CoIn5 (I4/mcm) | r2SCAN | d ln μ/d ln V of the magnetic moment μ: 4.61 | hydrostatic bulk modulus: 52.4 GPa
cristobalite-like germanium diselenide (I-42d) | HSE06 | calculated band gap: 2.37 eV [experiment: GeSe2 (amorphous): optical gap 2.2 eV (optical absorption)]
Ca6In5N (R-3c) | r2SCAN | ρλ product along the least favorable axis: 46.8 ×10⁻¹⁶ Ω m²
Ti2FeGe2 (P4/mbm) | r2SCAN | heat of formation: -0.50 eV per atom